DFT results

CoCrS₂ (P4̄m2, #115), T = 600 K | r2SCAN+rVV10 (remark: metallic, and in good metals electrons carry most of the heat; the lattice part leaves out scattering by electrons, so may be too high) | lattice thermal conductivity (κl) along [100]: 14 W/mK | lattice thermal conductivity along the b axis: 14 W/mK | c-axis lattice thermal conductivity: 1.4 W/mK
AgCuHgSnTe4 (I-4), electrons | r2SCAN+SOC (remark: The undoped crystal's own electrons and holes change the coefficient by 10 μV/K or more up to 10¹⁹ per cm³ at 300 K, up to 10²⁰ at 600 K and up to 10²⁰ at 900 K, and the second set's often at heavier doping and lower temperature too. Those values hang on the overlap, and on giving electrons and holes the same relaxation time. r2SCAN can close a real gap. HSE06 gives these bands a gap of 0.11 eV) | maximum S²σ/τ at 300 K: 2.6 ×10¹⁰ W/(m K² s) | maximum S²σ/τ at 600 K: 9.0 ×10¹⁰ W/(m K² s) | maximum S²σ/τ at 900 K: 16 ×10¹⁰ W/(m K² s)
SrMgH₄ (Cmc2₁, #36), T = 300 K | r²SCAN | median mean free path of heat carriers: 35 nm | v_median of heat-carrying phonons: 3.3 km/s | median phonon scattering time for heat-carrying modes: 9.9 ps
Ca₃VN₃ (Cmcm, #63), T = 300 K | r²SCAN | median mean free path of heat carriers: 40 nm | v_median of heat-carrying phonons: 3.9 km/s | median phonon scattering time for heat-carrying modes: 7.4 ps
Ba₂NCl (R3̄m, #166) | r2SCAN+SOC (remark: The undoped crystal's own electrons and holes change the coefficient by 10 μV/K or more up to 10¹⁸ per cm³ at 900 K, and the second set's often at heavier doping and lower temperature too. Those values hang on the gap, and on giving electrons and holes the same relaxation time. r2SCAN usually makes a gap too narrow. HSE06 gives these bands a gap of 1.88 eV) | electrical conductivity per relaxation time σ/τ of the undoped material at 600 K: 0.00018 ×10¹⁸ per Ω m s | electrical conductivity per relaxation time σ/τ of the undoped material at 900 K: 0.015 ×10¹⁸ per Ω m s
Ca2(CN2)F2 (P-3m1), at 300 K | r²SCAN | lattice thermal conductivity: 7.2 W/mK | monoisotopic lattice thermal conductivity: 7.3 W/mK | lattice thermal conductivity including grain-boundary scattering (100 nm grains): 6.0 W/mK | phonon thermal diffusivity: 3.2 mm²/s | isochoric heat capacity per unit volume: 2.23 MJ/(m³ K) | heat-capacity-weighted anharmonic linewidth (% of frequency): 1.9
BaZnO₂ (P3₁21, #152) | r²SCAN (remark: signs depend on the cell's orientation) | electronic term of the EO tensor element r11: -1.26 pm/V | electronic term of the EO tensor element r41: 0.00 pm/V
TeS₂ (C2, #5) | r2SCAN+rVV10 and r2SCAN | average ħω_LO: 23 meV